At the PBEsol on r2SCAN geometries level, Si on Ti's site (in the electrode's outer plane that the polarization points towards; nearest its centre are Si at 0.0 Å, N at 1.8 Å and O at 1.8 Å) in a stack of orthorhombic Hf0.5Zr0.5O2 slab between the (111) surfaces of two TiN electrodes, with a further 5.6 O atoms per square nanometre (remark: atoms' shifts narrowly missed their lab check; one small model of the interface; the oxide has a head-to-head domain wall) shows an initial-state shift in the 2p binding energy of one titanium atom caused by the defect centered 2.8 Å away of 0.09 eV, an initial-state shift in the 2p binding energy of one titanium atom caused by the defect centered 2.9 Å away of 0.10 eV, an initial-state contribution to the defect-induced Ti 2p binding-energy shift ΔE_B, averaged over 3 atoms 3.0 Å from the defect center (algebraically lower of 2 distinct shifts at that distance) of -0.10 eV, a change in Ti 2p binding energy on introducing the defect (initial-state model, single atom, higher in value of 2 kinds of site 3.0 Å from the defect centre) of 0.01 eV, an initial-state shift in the 2p binding energy of one titanium atom caused by the defect centered 3.1 Å away of -0.06 eV and a defect-induced Ti 2p core-level binding energy shift (initial-state approximation, mean of 2 atoms at 3.2 Å from the defect centre) of 0.01 eV.

At the PBEsol on r2SCAN geometries level, N on O's site (2.0 Å into the amorphous Ta2O5 from the electrode's outer plane; nearest its centre are N at 0.0 Å, Ti at 1.8 Å and Ta at 1.9 Å) in a stack of amorphous Ta2O5 between TiN(001) electrodes with 5.2 more O per nm² (remark: atoms' shifts narrowly missed their lab check; one small model of the interface) shows an initial-state shift in the 2p binding energy of one titanium atom caused by the defect centered 3.3 Å away of -0.02 eV, an initial-state shift in the 1s binding energy of one oxygen atom caused by the defect centered 3.4 Å away of -0.18 eV, an initial-state shift in the 1s binding energy of one oxygen atom caused by the defect centered 3.5 Å away of -0.03 eV and an initial-state shift in the 2p binding energy of one titanium atom caused by the defect centered 3.7 Å away of -0.03 eV.